DFT results

* Cd6SSe5 (C2/m): PBEsol Cd-site bond length averaged over the 6 nearest neighbours 2.796 Å
* Mg5CdO6 (P2/m): r²SCAN Cd-site bond length averaged over the 6 nearest neighbours 2.272 Å
* Cd2Zr3O8 (C2/m): r²SCAN Cd-site bond length averaged over the 6 nearest neighbours 2.444 Å
* PbCd5Se6 (C2/m): r²SCAN Cd-site bond length averaged over the 6 nearest neighbours 2.862 Å
* CsCdInBr2Cl4 (C2): r²SCAN Cd-site bond length averaged over the 6 nearest neighbours 2.687 Å
* Sn5CdSe6 (C2/m): r²SCAN Cd-site bond length averaged over the 6 nearest neighbours 2.894 Å
* Cd6S3Se2Te (C2/m): r²SCAN Cd-site bond length averaged over the 6 nearest neighbours 2.824 Å
* Sr2CdPbTe4 (P2/m): r²SCAN Cd-site bond length averaged over the 6 nearest neighbours 3.149 Å